Calculations on Li on Mg's site next to N on O's site in MgO (Fm-3m) (charge -1, spin 1/2, about C4v symmetry, nucleus: Mg with 5 O at 2.06 to 2.11 Å and 1 N at 2.14 Å, 2.14 Å from the atom with the most spin) with r²SCAN on HSE06 geometries yield a ²⁵Mg nuclear quadrupole coupling constant of 2.02 MHz and a Voronoi spin population of the atom of 0.047 electrons.